At the HSE06 level, a Ga dangling bond (backed by two As and one O) with added H near the interface of Al2O3 on Ga-terminated GaAs(001) (0.5 Å into the GaAs from interface 2, the lower cation-terminated (001) face of GaAs against Al2O3) (remark: one site in one model; a lower structure may be missing; not checked against measurements) shows a binding energy (positive if bound) relative to interstitial H 8.1 Å into the GaAs (Fermi level at the VBM of GaAs) of 0.90 eV, a binding energy (positive if bound) relative to interstitial H 8.1 Å into the GaAs (Fermi level at mid-gap of GaAs) of 2.15 eV and a binding energy (positive if bound) relative to interstitial H 8.1 Å into the GaAs (Fermi level at the CBM of GaAs) of 1.91 eV.